Computed values

Within DFT (r2SCAN), C at the Σ17 (410)[001] symmetric tilt grain boundary in fcc Cu (one solute atom per 0.79 nm²) (remark: this method missed its lab check) is found to have an E<sub>seg</sub> at the most stable segregation site, relative to an interstitial site in bulk Cu (negative if bound) of -1.00 eV.